transition state for diffusion of N into the Si-terminated C54-TiSi2(111) surface, axes a < b < c, the most weakly bound atom of an adsorbed layer of 4.4 N atoms/nm² (3 per cell), with the others left on the surface, between its most stable site up to 2.15 Å deep and that 2.15 to 4.3 Å deep by rev-vdW-DF2 (remark: the clean surface is partly reconstructed) → maximum host displacement Δr_max due to all N atoms in the cell 0.66 Å, E_strain of the host lattice (whole cell, due to all N atoms) 2.01 eV
the gas-phase ion-pair formation e⁻ + Mo(SiH3)F5 → MoF5⁻ + SiH3⁺ + e⁻ by ωB97M-V//ωB97X-D3(BJ) (remark: not checked against measurements) → reaction threshold energy from thermochemistry at 0 K 5.60 eV
unsupported 6-cation-layer (001) slab cleaved from ferroelectric o-HfO2 (Pca21), polarization along c, per 26 Å² cell: 4 H2O on each side, 1 H⁺ removed from the positive side and added to the negative side by r2SCAN+rVV10 (remark: not checked against measurements; some molecules are loosely bound and turn easily; sensitive to the arrangement of H) → E_vac at the face with positive polarisation charge referenced to E_vac at the face with negative polarisation charge -0.06 eV
reaction Rh(acac)(cod)(g) + 53/2 O3(g) → Rh(s) + 13 CO2(g) + 7 H2(g) + 53/2 O2(g) + 5/2 H2O(g), acac: acetylacetonate, cod: 1,5-cyclooctadiene by ωB97M(2) with measured sublimation enthalpies (remark: the same calculation in ωB97M-V missed its lab check) → reaction enthalpy ΔH at T = 298 K -104.31 eV